crystal; symmetry; system; method; computed band gap [eV]
Li2In2Se3Te; C2; on the lattice of Li2Ga2Se3Te; DD-PBE0; 2.70